DFT results

- an O dangling bond (backed by one Hf) with added H near the interface of amorphous HfO2 on monolayer WS2, 2.0 Å into the amorphous HfO2 from interface 1: r2SCAN+rVV10 (remark: one site in one model; a lower structure may be missing; not checked against measurements) binding energy (positive if bound) relative to interstitial H 5.6 Å into the amorphous HfO2 (Fermi level at the VBM of monolayer WS2) 0.90 eV, binding energy (positive if bound) relative to interstitial H 5.6 Å into the amorphous HfO2 (Fermi level at mid-gap of monolayer WS2) 1.11 eV, binding energy (positive if bound) relative to interstitial H 5.6 Å into the amorphous HfO2 (Fermi level at the CBM of monolayer WS2) 1.11 eV